Within r²SCAN on r²SCAN+rVV10 geometries, a free-standing (1̄11) slab of monoclinic (P21/c) HfO₂ with 6 cation layers (Y-doped in the top cation layer, 2 Y on Hf sites and 1 oxygen vacancy per 44 Å², unpassivated) (remark: the same calculation in r2SCAN+rVV10 missed its lab check) is found to have a segregation energy of Y dopants from mid-film sites (negative if energetically favourable) of -1.195 eV per Y.